First-principles data

[PBEsol on r²SCAN geometries] TiSi2 (Fddd), Be migration by the vacancy mechanism, on Si's site, paired with a vacancy of Si, axes a < b < c (remark: the same calculation in r2SCAN missed its lab check): activation energy for diffusion with a frozen-in vacancy concentration = 0.68 eV